First-principles data

crystal  symmetry  functional  result
lithium hydrogen sulfate (LiHSO4)  #14  r2SCAN+rVV10  hole DOS mass m_dh 18 mₑ; valence-band effective DOS at room temperature 2e+21 per cm³; energy separation between the two highest valence bands 0.00 eV
GeSbCl  #10  r2SCAN+rVV10  hole DOS mass m_dh 0.65 mₑ; valence-band effective DOS at room temperature 1.3e+19 per cm³; energy separation between the two highest valence bands 0.08 eV
RbTaOI4  #5  r2SCAN+rVV10  hole DOS mass m_dh 2.8 mₑ; valence-band effective DOS at room temperature 1.2e+20 per cm³; energy separation between the two highest valence bands 0.13 eV
SiSe2  P21/c  r2SCAN+rVV10  hole DOS mass m_dh 3.8 mₑ; valence-band effective DOS at room temperature 1.9e+20 per cm³; energy separation between the two highest valence bands 0.00 eV
ErI2Br  C2/m  r2SCAN+rVV10  hole DOS mass m_dh 1.1 mₑ; valence-band effective DOS at room temperature 3.1e+19 per cm³; energy separation between the two highest valence bands 0.37 eV
Zn2(TeO3)Br2  Pccn  r2SCAN+rVV10  hole DOS mass m_dh 10 mₑ; valence-band effective DOS at room temperature 8.5e+20 per cm³; energy separation between the two highest valence bands 0.00 eV
TiGeSe3  #2  r2SCAN+rVV10  hole DOS mass m_dh 2.4 mₑ; valence-band effective DOS at room temperature 9.1e+19 per cm³; energy offset ΔE to the next same-spin valence band 0.04 eV
C24H16Cl2Cu2N2O2  #2  r2SCAN+rVV10  hole DOS mass m_dh 8.7 mₑ; valence-band effective DOS at room temperature 6.4e+20 per cm³; energy separation between the two highest valence bands 0.00 eV
ErIBr2  C2/m  r2SCAN+rVV10  hole DOS mass m_dh 1.6 mₑ; valence-band effective DOS at room temperature 4.9e+19 per cm³; energy separation between the two highest valence bands 0.07 eV
C4H12CuN10O2  #14  r2SCAN+rVV10  hole DOS mass m_dh 6.5 mₑ; valence-band effective DOS at room temperature 4.1e+20 per cm³; energy offset ΔE to the next same-spin valence band 0.00 eV; splitting between the highest spin-up and highest spin-down valence states 0.27 eV
germanium diphosphide (GeP2)  #55  r2SCAN+rVV10  hole DOS mass m_dh 1.1 mₑ; valence-band effective DOS at room temperature 2.9e+19 per cm³; energy separation between the two highest valence bands 0.00 eV
NbSe2Cl2  #2  r2SCAN+rVV10  hole DOS mass m_dh 4.7 mₑ; valence-band effective DOS at room temperature 2.5e+20 per cm³; energy separation between the two highest valence bands 0.80 eV